Simulation summary

## alpha-Al2O3 in R-3c, Y on Al's site next to Zr on Al's site, charge -1, spin 1, about C1 symmetry, nucleus: Al with 6 O at 1.84 to 2.02 Å, 3.55 Å from the atom with the most spin
HSE06 results
remark: the isotropic part lacks core polarization
smallest-magnitude principal component of A(²⁷Al): 9.52 MHz
intermediate-magnitude principal value of the ²⁷Al hyperfine tensor: 9.68 MHz
principal ²⁷Al hyperfine coupling of largest magnitude: 11.5 MHz

## P_In near the interface of pseudomorphic In0.5Ga0.5As on InP(001), 6.8 Å into the InP from interface 1, at a site bonded to 4 P
HSE06 results
remark: one site in one model
total spin magnetisation in charge state +1: 1 Bohr magnetons
closest-neighbor bond length of the P atom, to another P, charge state +1: 2.270 angstrom
IAO partial charge on P (charge state +1): 0.29 e
Hirshfeld spin population of the most spin-polarized atom, P, charge state +1: 0.32 Bohr magnetons

## product complex for the gas-phase ligand-exchange reaction HfH(CH3O)3 + AlH3 → HfH2(CH3O)2 + AlH2(CH3O), singlet
PW6B95-D3(BJ)//ωB97X-D3(BJ) results
remark: not checked against measurements
enthalpy at 298 K with respect to the infinitely separated reactants: -146.0 kJ mol⁻¹

## glassy Ga2O3, one Ar atom, at one cell's bottleneck, in a ring of 5 Ga and 5 O atoms, centred 1.69 Å from the nearest atom of the undisturbed glass, closest contact Ar to O 2.38 Å
PBE0-D3(BJ) on r2SCAN+rVV10 geometries results
remark: not checked against measurements; a learned potential made the glass; bonds of the glass change
permeation energy barrier ΔE_perm (top of the easiest pathway through the glass, with the free gas as zero): 4.13 eV
diffusion activation energy ED (maximum along the most favourable pathway through the glass, measured from the most stable site): 3.02 eV

## SiClCH2CHCH2 on the mixed cobalt/silicon-terminated CoSi2 (110) surface
RPBE//rev-vdW-DF2 results
remark: the same calculation in rev-vdW-DF2 missed its lab check; the surface itself rearranges
formation energy ΔEf with respect to gaseous CH4, SiH4, HCl and H2: 1.91 eV

## amorphous InGaZnO4 of low density (4.75 g/cm³), O atom (neighbours Ga at 1.85 Å (which has 4 O), In at 2.02 Å (5 O), Zn at 2.07 Å (4 O)), defect-free, quenched sample 7, 1 eV broadening, energy scale calibrated to ZnO's measured peak
r2SCAN with a full core hole results
remark: not checked against measurements; a learned potential made the glass
O K-edge XAS peak cross-section (1st of 2 peaks): 1.05 Mb
σ_peak (O K-edge, 2nd of 2 peaks): 0.72 Mb

## monoclinic hafnium oxide, (H_i + La_Hf) complex, charge -2
r²SCAN results
remark: such values missed their lab check
O 1s binding energy shift relative to defect-free bulk in the initial-state approximation (single atom 4.0 Å from the defect centre): -0.53 eV

## saturated GaAs(110) with one Ga–OH bond per topmost Ga and one As–H bond per topmost As, band of the antisymmetric Si-C stretch of CH3 bonded to Si (mixed with the rock of CH3 bonded to Si; 2 modes per cell) at the reacting site after the step O-H* + SiMe3(NMe2) → O-SiMe3* + HNMe2, 1.4 nm² cell
r2SCAN+rVV10 results
remark: not checked against measurements; the product may have lower forms
IR intensity per cell with the field normal to the surface: 0.1 km/mol